Calculated properties

formula  symmetry  system  method  result  experiment
Pd$_{12}$Cu$_{6}$Ga intermetallic  R$\bar{3}$  -  r2SCAN meta-GGA  D$_{calc}$ 10.89 g cm⁻³; decomposition energy (negative if stable) 33 meV atom⁻¹; E$_{coh}$ 4.13 eV per atom; total DOS at the Fermi energy 0.65 per eV per atom  -
Cr8Hf7MoF48  I4/mmm  -  PBE0  D$_{calc}$ 3.99 g cm⁻³; decomposition energy (negative if stable) 25 meV atom⁻¹  -
ordered Hf$_{1.5}$Zr$_{0.5}$B  R$\bar{3}$m  ISPIN = 1  r2SCAN meta-GGA  D$_{calc}$ 9.99 g cm⁻³; E$_{coh}$ 6.60 eV per atom; total DOS at the Fermi energy 0.743 per eV per atom  -
CaMgBi intermetallic  P4/nmm  -  r2SCAN+rVV10  D$_{calc}$ 5.33 g cm⁻³; decomposition energy (negative if stable) 167 meV atom⁻¹; E$_{coh}$ 2.77 eV per atom; total DOS at the Fermi energy 0.46 per eV per atom  -
AlB2-type zirconium diboride  -  -  DFT (PBEsol)  D$_{calc}$ 6.20 g cm⁻³; decomposition energy (negative if stable) -287 meV atom⁻¹; total DOS at the Fermi energy 0.09 per eV per atom  density 6.1 g/cm³ (pore-free)
bismuth cobalt oxide (BiCo$_{2}$O$_{6}$)  P4$_{2}$/mnm  -  r2SCAN meta-GGA  D$_{calc}$ 7.49 g cm⁻³; decomposition energy (negative if stable) 120 meV atom⁻¹; E$_{coh}$ 4.19 eV per atom; total DOS at the Fermi energy 0.17 per eV per atom  -
Ru$_{16}$Bi$_{7}$SbO$_{48}$  P$\bar{3}$1m  -  r2SCAN meta-GGA  D$_{calc}$ 7.36 g cm⁻³; decomposition energy (negative if stable) 59 meV atom⁻¹; E$_{coh}$ 4.71 eV per atom  -
CdPb$_{2}$TeO$_{6}$  P2$_{1}$/c  -  r2SCAN+rVV10  D$_{calc}$ 8.95 g cm⁻³; decomposition energy (negative if stable) 8 meV atom⁻¹; E$_{coh}$ 4.05 eV per atom  CdPb2TeO6 (monoclinic): density 8.932 g/cm³ (calculated from X-ray cell)
TlLa7Nb24O72  Cm  -  r2SCAN meta-GGA  D$_{calc}$ 5.21 g cm⁻³; decomposition energy (negative if stable) 33 meV atom⁻¹; E$_{coh}$ 6.76 eV per atom  -
Y3Rh5Ga2  P4/mbm  -  r2SCAN meta-GGA  D$_{calc}$ 8.58 g cm⁻³; decomposition energy (negative if stable) 31 meV atom⁻¹; E$_{coh}$ 5.39 eV per atom; total DOS at the Fermi energy 0.46 per eV per atom  -
MnNi$_{3}$Ga intermetallic  Immm  -  r2SCAN meta-GGA  D$_{calc}$ 8.61 g cm⁻³; decomposition energy (negative if stable) 12 meV atom⁻¹; E$_{coh}$ 4.32 eV per atom; total DOS at the Fermi energy 0.42 per eV per atom  -
ordered In$_{0.5}$Al$_{0.5}$Sb  P$\bar{4}$m2  -  r2SCAN+rVV10  D$_{calc}$ 5.03 g cm⁻³; decomposition energy (negative if stable) 8 meV atom⁻¹; E$_{coh}$ 3.19 eV per atom  -